MnOF₃ (C2/c) was studied in r2SCAN+U+rVV10, where its average Bader volume of Mn equals 8.6 Å^3, its average Bader volume of O equals 14.5 Å^3 and its average Bader volume of F equals 14.6 Å^3. Within r2SCAN, NaYSiO₄ (Pnma) is found to have an average Bader volume of Na of 8.3 Å^3, an average Bader volume of Y of 12.9 Å^3, an average Bader volume of Si of 2.8 Å^3 and an average Bader volume of O of 16.9 Å^3. SrNbP (P4/nmm) was studied in r2SCAN+rVV10, where its average Bader volume of Sr equals 32.0 Å^3, its average Bader volume of Nb equals 16.4 Å^3 and its average Bader volume of P equals 29.4 Å^3. Within r2SCAN, Ca₈Ga₂Si (C2/m) is found to have an average Bader volume of Ca of 19.1 Å^3, an average Bader volume of Ga of 60.2 Å^3 and an average Bader volume of Si of 60.0 Å^3. Within r2SCAN+rVV10, KCd₄Sb₃ (R3̄m) is found to have an average Bader volume of K of 22.2 Å^3, an average Bader volume of Cd of 25.2 Å^3 and an average Bader volume of Sb of 40.2 Å^3. Within r2SCAN+U+rVV10, CaMnSnBr₆ (P3̄1c) is found to have an average Bader volume of Ca of 13.6 Å^3, an average Bader volume of Mn of 12.3 Å^3, an average Bader volume of Sn of 23.8 Å^3 and an average Bader volume of Br of 37.8 Å^3. Ba₂VSe₃F₂ (Pnma) was studied in r2SCAN, where its average Bader volume of Ba equals 25.0 Å^3, its average Bader volume of V equals 11.8 Å^3, its average Bader volume of Se equals 35.7 Å^3 and its average Bader volume of F equals 14.9 Å^3. CoAlOsO₆ (P3̄1c) was studied in r2SCAN+U, where its average Bader volume of Co equals 9.0 Å^3, its average Bader volume of Al equals 3.1 Å^3, its average Bader volume of Os equals 9.4 Å^3 and its average Bader volume of O equals 11.6 Å^3. Rb₄MgCl₆ (R3̄c) was studied in r2SCAN+rVV10, where its average Bader volume of Rb equals 27.5 Å^3, its average Bader volume of Mg equals 5.7 Å^3 and its average Bader volume of Cl equals 34.1 Å^3. Ti₃Ni₄Zn (R3̄m) was studied in r2SCAN, where its average Bader volume of Ti equals 9.6 Å^3, its average Bader volume of Ni equals 15.3 Å^3 and its average Bader volume of Zn equals 13.3 Å^3. Within r2SCAN, Mg₆PdCu₂ (Immm) is found to have an average Bader volume of Mg of 7.9 Å^3, an average Bader volume of Pd of 46.0 Å^3 and an average Bader volume of Cu of 34.1 Å^3. Within r2SCAN+rVV10, HgSe (P42/mnm) is found to have an average Bader volume of Hg of 28.5 Å^3 and an average Bader volume of Se of 32.3 Å^3. La₅Rh₂O₁₂ (C2/m) was studied in r2SCAN, where its average Bader volume of La equals 18.9 Å^3, its average Bader volume of Rh equals 10.8 Å^3 and its average Bader volume of O equals 14.5 Å^3. YPdGa₆ (P4/mmm) was studied in r2SCAN, where its average Bader volume of Y equals 17.5 Å^3, its average Bader volume of Pd equals 19.6 Å^3 and its average Bader volume of Ga equals 18.2 Å^3. Within r2SCAN+rVV10, C11H15BINO4 (P21) is found to have an average Bader volume of C of 9.7 Å^3, an average Bader volume of H of 5.2 Å^3, an average Bader volume of B of 2.0 Å^3, an average Bader volume of O of 17.7 Å^3, an average Bader volume of N of 10.6 Å^3 and an average Bader volume of I of 47.8 Å^3. Within r2SCAN, ScMnPdPt (Pmmm) is found to have an average Bader volume of Sc of 9.8 Å^3, an average Bader volume of Mn of 11.9 Å^3, an average Bader volume of Pd of 19.7 Å^3 and an average Bader volume of Pt of 23.0 Å^3.